DFT results

With DFT-r2SCAN, we obtain for rhombohedral potassium iridium selenide KIrSe2 [#166] a lattice constant a of 3.875 Å, a lattice parameter c of 21.10 Å, a density of 7.065 g/cm^3, a mean nearest-neighbour (NN) spacing of 2.708 Å and a minimum nearest-neighbour distance of 2.535 Å.
Calculations on TaFeTe2 [P3m1] with PBEsol+SOC yield a theoretical electronic band gap of 0.00 eV.
With DFT-HSE06, we obtain for monoclinic ordered Ge3.5Si3.5C [#8] a theoretical largest energy gap near the Fermi level of 0.232 eV and a theoretical E_gap (HOMO-LUMO) of 0.232 eV.
Calculations on a neutral In vacancy (site 3 of 3) in In5As2Sb3 [C2/m] (30-atom cell) with optPBE-vdW yield a N(E) within ~0.4 eV of EF of 0.473 states/eV per atom.
Calculations on a neutral Va_Mn center in tetragonal Ti2MnFeRh2Al2 [#115] (32-atom simulation cell) with DFT-PBEsol yield a N(E) within ~0.4 eV of EF of 0.558 states/eV per atom, a spin polarization near EF of -34.42 %, a net magnetic moment of the simulation cell (spin only) of 3.169 μB and a highest spin magnetic moment among all atomic sites of 2.520 μB.
Calculations on a neutral Cl_S center in rhombohedral ZrSHCl [#160] (28-atom supercell, elemental reference states) with DFT (LDA) (remark: doubtful: it includes the strain energy of another functional's geometry) yield a formation enthalpy of 0.55 eV.
Calculations on the cubic CrSbSe(001) surface [#198] (9.4-Å-thick slab) with DFT-HSE06 yield an ionisation energy of 5.19 eV.
Calculations on triclinic SrAu2SnSeS3 [#1] with MVS yield an orientationally averaged effective hole mass (harmonic average) of 0.461 m0.
With DFT-r2SCAN, we obtain for tetragonal lanthanum rhodium germanide LaRh4Ge2 [#136] a N(E) within ~0.4 eV of EF of 0.650 states/eV per atom.
With DFT-HSE06, we obtain for M-type lutetium tantalate a theoretical electronic band gap of 5.67 eV.
With DFT-HSE06, we obtain for the rhombohedral Cd2Zn3STe4(11-20) surface [#160] (6.5-Å-thick slab) a theoretical electronic band gap of 2.51 eV.
Calculations on a Ga_Pb center (site 2 of 2) in rhombohedral actinium iron lead oxide AcFePb2O6 [#146] (1 out of 6) with optB88-vdW (remark: doubtful: the moment doesn't fit the electron count, so bands are partly filled on this k-mesh) yield a net magnetic moment of the simulation cell (spin only) of 10.12 μB and a highest spin magnetic moment among all atomic sites of 3.825 μB.
With DFT-r2SCAN, we obtain for the (100) surface of Co2NiAgAl4 [Cmmm] (9.1 Å film) a N(E) within ~0.2 eV of EF of 0.454 states/eV per atom.
With rev-vdW-DF2, we obtain for orthorhombic barium triselenide (BaSe3) [#63] a formation enthalpy of -1.02 eV atom⁻¹.
Calculations on the (0001) surface of Mg4Cu2Zn [R-3m] (14.1 Å film) with HSEsol yield a work function of 3.41 eV.
With DFT-PBEsol, we obtain for a (10-10) film of SrAl (about 12 Å thick) a lattice constant a of 4.466 Å, a length of lattice vector b of 16.57 Å, a mean nearest-neighbour (NN) spacing of 2.946 Å and a thickness d from the bottommost to the topmost atom of 10.23 Å.
Calculations on hexagonal LaPt4Ga6 intermetallic [#187] with DFT (LDA) (remark: doubtful: it includes the strain energy of another functional's geometry) yield a formation enthalpy of -0.79 eV atom⁻¹.
With DFT-r2SCAN, we obtain for orthorhombic Ba3SrSe3Te [#47] a mean Sr–neighbor distance (6 nearest neighbors) of 3.306 Å.
Calculations on Mo2SSe2Te [Cm] with rVV10 yield a bulk modulus B0 of 47 GPa.
Calculations on a Te_Se center (next to 3 W) in rhombohedral TaWS2Se2 [#160] (1 out of 8) with DFT (LDA) (remark: doubtful: the average over energy may be far from the value at the Fermi level itself, and can even change the other way) yield a N(E) within ~0.4 eV of EF of 0.365 states/eV per atom.
With DFT-HSE06, we obtain for trigonal barium niobium titanium oxide Ba3Nb2TiO9 [#164] (remark: doubtful: it includes the strain energy of another functional's geometry) a formation enthalpy of -3.08 eV atom⁻¹.
Calculations on a Mn_Ru center (next to 3 Al, 1 Co, 7 Cu and 3 Ru) in rhombohedral Ru2CoCu4Al intermetallic [#160] (1 out of 8) with DFT-r2SCAN yield a lattice constant a of 4.127 Å, a lattice parameter c of 20.18 Å, an average of the 14 shortest interatomic distances from the doping site of 2.706 Å and a relative change in volume per atom of 0.171 %.
With DFT-HSE06, we obtain for a neutral B_i center in hexagonal CuIn intermetallic [#194] (24-atom host supercell, Cu-rich regime) (remark: doubtful: it includes the strain energy of another functional's geometry) a formation enthalpy of 1.88 eV.
With DFT-HSE06, we obtain for an Al_Cd center (site 2 of 2) in tetragonal ordered Cd0.75Hg0.25Te [#121] (1 out of 15) (remark: doubtful) a substitution energy of 0.80 eV.